First-principles data

## Ba16Ag15Sb15PH (Amm2, no. 38)
r2SCANh results
net spin moment: 0.00 μB per atom